indium(III) telluride (R$\bar{3}$m) was studied in PBE+D3(BJ), where its formation energy equals -0.25 eV/atom. Experimentally, In2Te3 (cubic, F-43m) has a formation enthalpy of -191 kJ/mol.
Neutral H in an interstitial position in rock-salt cesium chloride (Cs-rich case, periodic cell with 32 atoms) was studied in PET-OMat-S (machine-learned potential), where its E$_f$ equals 2.17 eV.